Calculated properties

We ran transition-state theory with Eckart tunneling on ωB97M-V//ωB97X-D3(BJ) on the gas-phase protolysis Ni(CH2CHCH2)Cp + CH3C(O)OH → Ni(CH3C(O)O)Cp + CH3CHCH2 (remark: this method missed its lab check on rates; needs a change of spin, so may be far slower; another path, which needs no crossing of spins, may set the rate) and found that its triplet-channel log_10(reaction probability per collision) at 100 °C and p → ∞ is -8.5, its triplet-channel log_10(reaction probability per collision) at 200 °C and p → ∞ is -7.7, its triplet-channel log_10(reaction probability per collision) at 300 °C and p → ∞ is -7.2 and its triplet-channel log_10(reaction probability per collision) at 400 °C and p → ∞ is -6.8. We ran LAK with a full core hole on r²SCAN geometries on an O atom (neighbours Ga at 1.85 Å (which has 4 O), In at 2.06 Å (5 O), In at 2.13 Å (6 O)) in InGaZnO4 in the amorphous state (defect-free, quenched sample 5, 1 eV broadening, energy scale calibrated to ZnO's measured peak) (remark: not checked against measurements; a learned potential made the glass) and found that its σ_peak (O K-edge absorption, 1st of 2 peaks) is 1.01 Mb and its O K-edge XAS peak cross-section (peak 2 of 2) is 0.76 Mb. When the reaction dmap* → CH3N(CH3)CH2C(CH3)O* + H* on Al/Ni-terminated NiAl(110) precovered with 2.4 dmap per nm² (1.64 nm² cell, dmap: 1-dimethylamino-2-propoxide) is calculated with optB88-vdW//rev-vdW-DF2 (remark: the same calculation in rev-vdW-DF2 missed its lab check on clean surfaces' barriers; the layer rearranges into a higher form than its reference, and a lower one may exist; the layer has a lower arrangement that the search missed), the activation energy from the adsorbed reactant is 1.09 eV. We ran transition-state theory on HSE06-D3(BJ)//r²SCAN+rVV10 with a CCSD(T) cluster correction on the etch step (*Si)3Si(CH3) + HF(g) → (*Si)2SiF(CH3) + *SiH (HF breaking the Si-Si back bond) on H-terminated Si(111) (one H per surface Si atom) (1.15 nm² cell) (remark: r2SCAN+rVV10 missed its lab check on barriers; a lower path may exist) and found that its log10 of the elementary-step rate per free surface site in s⁻¹ from the gas at p = 1 Torr and T = 25 °C is -33.7, its log10 of the elementary-step rate per free surface site in s⁻¹ from the gas at p = 1 Torr and T = 250 °C is -18.0, its log10 of the elementary-step rate per free surface site in s⁻¹ from the gas at p = 1 Torr and T = 600 °C is -9.5 and its log₁₀ of the surface reaction rate constant k (s⁻¹) from the adsorbed state at 25 °C is -26.7. When the band of the antisymmetric C-H stretch of CH3 bonded to N (the 3rd highest in wavenumber of 3 such; one mode per cell) at the reacting site after the step N-H* + Hf(NMe2)4 → N-Hf(NMe2)3* + HNMe2 on β-Si3N4(10-10) with 4.5 NH2/nm² and 4.5 NH/nm² (1.3 nm² cell) is calculated with rev-vdW-DF2 (remark: the product may have lower forms), the bond length averaged over the stretching bonds is 1.117 angstrom. We ran RPBE on r²SCAN geometries on Sn migration by the interstitial mechanism in TiTaN2 (space group I41/amd) (an ordered alloy) (remark: not checked against measurements) and found that its migration energy along [100] is 1.39 eV, its migration energy for three-dimensional diffusion is 1.58 eV, its dissolution energy of Sn at the rate-limiting saddle point (reference: bulk tin) is 13.77 eV, its energy of the true interstitial relative to the lowest-energy configuration, in which it occupies a host site is 0.20 eV and its interstitial migration energy Em along a path that never takes a substitutional site is 1.98 eV. When the exchange reaction SiHCl(CH3)2(g) + AlH3(g) → SiH2ClCH3(g) + AlH2(CH3)(g) is calculated with ωB97X-D3(BJ), the Si–C interatomic distance for the bond that reacts in the first reactant is 1.86 angstrom, the Mayer bond order (MBO) of the reactive Si–C bond in the first reactant is 1.13, the Hirshfeld stockholder charge of the first reactant's silicon atom is 0.37 e, the Al–H interatomic distance for the bond undergoing reaction in the second reactant is 1.59 angstrom, the Al–H Mayer bond order in the second reactant (reacting bond) is 0.95 and the Hirshfeld charge at the Al center of the second reactant is 0.49 e. We ran binary-encounter-Bethe (BEB) theory on Hartree-Fock orbitals with an ωB97M-V threshold on gaseous PtCp2 (name: bis(cyclopentadienyl)platinum) (remark: not checked against measurements) and found that its Maxwell-averaged electron ionisation rate coefficient ⟨σv⟩ at Te = 2 eV is 1.8e-15 m³/s, its Maxwell-averaged electron ionisation rate coefficient ⟨σv⟩ at Te = 3 eV is 9.7e-15 m³/s, its Maxwell-averaged electron ionisation rate coefficient ⟨σv⟩ at Te = 5 eV is 4.8e-14 m³/s and its Maxwell-averaged electron ionisation rate coefficient ⟨σv⟩ at Te = 10 eV is 2.1e-13 m³/s. We ran rev-vdW-DF2 on ZnCl adsorbed on Ru(0001) precovered with 15.7 Zn per nm² (1.02 nm² cell) and found that its net atoms-in-molecules (AIM) charge of the adsorbate is -0.11 e, its ΔΦ_ads is 0.86 eV and its highest unscaled harmonic adsorbate frequency ω_max is 396 cm-1. We ran r²SCAN+rVV10//rev-vdW-DF2 on the reaction NiCp2* → Ni(Cp)* + (Cp)* on Ni/Si-terminated NiSi(111) precovered with 7.8 Ni per nm² (1.54 nm² cell) (remark: the same calculation in rev-vdW-DF2 missed its lab check on clean surfaces' barriers; an adsorbate's ring lies on the surface, and has nearly left its metal) and found that its activation energy from the adsorbed reactant is 0.07 eV. When an In vacancy in the interface region of Al2O3 on In-terminated InP(001) (0.2 Å into the InP from interface 1, the upper cation-terminated (001) face of InP against Al2O3, at a site bonded to 3 O + 2 P) is calculated with HSE (remark: one site in one model; a metastable level; includes a wider rearrangement of the stack; not converged with the cell's size; this method missed its lab check; includes rebonding), the vertical trap level above EV of InP, charge state -1 → 0 is 0.17 eV, the E_relax after vertical transition (-1 → 0) is 0.83 eV and the mass-weighted displacement ΔQ between charge states 0 and -1 is 11.5 amu^½ Å. When an ordered monolayer of the carboxylic acid C3H6O2 (R-COOH → RCOO* + H*, R = ethyl, H* on a surface anion) on bare rutile SnO2(110) (2.33 molecules per nm², 1 per cell) is calculated with r²SCAN+rVV10 on rev-vdW-DF2 geometries (remark: not checked against measurements; sensitive to the slab's thickness), the energy change per molecule on reaction of the gas with the uncoated surface (negative if energy is released) is -3.03 eV. We ran r²SCAN+rVV10 on bare Rh(100) following sulfur adsorption, 13.9 × 10¹⁴ cm⁻² S added (1.15 nm² cell) (remark: a rebuilt layer, which a real surface needn't reach; from a provisional projection; its electronic state is in doubt; r2SCAN+rVV10's magnetism here may be an artefact) and found that its mean S-Rh ICOHP for added S bonded to 4 Rh is -2.98 eV and its mean BO(S–Rh) by ICOBI, added S bonded to 4 Rh is 0.47. We ran RPBE-D3//r²SCAN+rVV10 on Hf(NMe2)4 adsorbed on GaN(0001), with three F for every four top Ga atoms (coverage 0.95 per nm², intact) (remark: not checked against measurements; partly dissociated, with a bond stretched by over 18%; the slab has an unscreened polarization field; a bond of the surface opens) and found that its energy of adsorption, negative when adsorption is favorable is -4.30 eV. When interstitial H near the interface of SiO2 on Si(001) (model 2) (1.4 Å into the Si from interface 1, bonded to 2 Si at charge +1, bonded to 1 Si at charge -1) is calculated with r²SCAN (remark: one site in one model; includes a wider rearrangement of the stack; the same calculation in HSE06 missed its lab check), the effective correlation energy U (negative for negative-U behavior), charge state 0 is 0.40 eV. We ran LAK ΔSCF on r²SCAN geometries on the O atom (of those within 4 Å) whose 1s level changes most at an O vacancy (charge +2) in amorphous oxide of In and Zn in the atomic ratio 5:1 (remark: not checked against measurements; a learned potential made the glass; some sites aren't minima in HSE06; some sites include a lasting rearrangement of the glass) and found that its site-to-site variation (1σ) in the O 1s core-level shift across 34 sites is 0.38 eV. We ran HSE on substitutional Os on the Zr site in monoclinic ZrO2 (charge +1, spin 3/2, about C1 symmetry, nucleus: Zr with 7 O at 2.04 to 2.35 Å, 3.38 Å from the atom with the most spin) (remark: hardly checked against measurements for such a metal; the isotropic part is numerically unsure by about 3 MHz; the isotropic part lacks core polarization) and found that its isotropic ⁹¹Zr HFCC is -5.65 MHz. When the etch step *TaF + *F → TaF2(g) (the Ta is an adatom, and takes F from the terrace) on Ta(110) with 3.3×10¹⁴ F/cm² on its terrace (1.23 nm² cell) is calculated with r²SCAN+rVV10 (remark: not checked against measurements; the open-shell product is less sure), the net reaction energy after product desorption is 4.90 eV, the desorption energy of the volatile product is 4.71 eV and the desorption energy of the gaseous product from its lowest adsorbed form found is 5.38 eV. When atomic H adsorbate on Si-terminated IrSi(011), indexed with b < a < c, with a preadsorbed F density of 12.7 per nm² (1.57 nm² cell) is calculated with rev-vdW-DF2 (remark: the surface itself rearranges; the layer rearranges into a lower form than its reference; an adsorbed state may be short-lived; the layer has a lower arrangement that the search missed; the search may have missed a lower arrangement of the layer; may include a further rebuilding of the surface; the layer is metastable), the shortest H–Ir bond length between adsorbate and surface is 1.60 angstrom. When a Zn atom (with a share of the trapped electrons; neighbours O at 1.96, 2.01 and 2.04 Å; nearest metal In at 2.61 Å; 1.57 Å from the defect) at an O vacancy (charge 0; the missing O was bonded to 1 In and 3 Zn; nearest metals Zn at 1.6 Å, In at 1.6 Å, Zn at 2.2 Å, Zn at 2.8 Å and In at 3.3 Å) in amorphous oxide of In and Zn in the atomic ratio 1:2 is calculated with HSE06 ΔSCF on r²SCAN geometries (remark: not checked against measurements; a learned potential made the glass; it may ionize in a larger cell), the Zn 2p chemical shift in binding energy, referenced to the average of all Zn sites in the defect-free film is -0.21 eV. We ran r²SCAN on an O atom (neighbours In at 2.03 Å (which has 6 O), In at 2.09 Å (5 O), In at 2.16 Å (6 O)) in amorphous oxide of In and Ga in the atomic ratio 3:1 (defect-free, quenched sample 7) (remark: not checked against measurements; a learned potential made the glass) and found that its O 1s binding energy shift without final-state effects, relative to the O average in the defect-free film is 0.02 eV. When the dissociation of adsorbed NH3 into adsorbed NH2 and H on Mo(321) with 2.4 preadsorbed Cp ligands per nm² (1.67 nm² cell) is calculated with RPBE//rev-vdW-DF2 (remark: the layer rearranges into a lower form than its reference; the layer has a lower arrangement that the search missed), the reverse Ea relative to isolated adsorbed products is 2.15 eV. We ran HSE06 on r²SCAN+rVV10 geometries on a polar o-phase (Pca21) HfO2 (010) film with 6 layers of metal ions and vacuum on both sides (polar axis c, with 1 × (O added as a peroxide) on each face per 26 Å² cell) (remark: not checked against measurements; the bare film is only metastable) and found that its oxygen adsorption energy E_ads per adatom in the peroxo configuration, with respect to the clean film and O2 (exothermic if negative) is 0.224 eV and its IE shift vs. bare film (from bulk Ev, avg. of both faces) is 0.00 eV. We ran harmonic transition-state theory on RPBE//rev-vdW-DF2 on the reaction Al(N(CH3)2)(Cp)* → Al(Cp)* + N(CH3)2* on Al-terminated Ni2Al3(10-11) and found that its log10(k1/s⁻¹), forward step, T = 200 °C is 11.4, its log10(k1/s⁻¹), forward step, T = 300 °C is 12.0, its log10(k1/s⁻¹), forward step, T = 400 °C is 12.4 and its log10 of the reverse rate constant in s⁻¹ at 300 °C, per site at unit coverages is 4.5.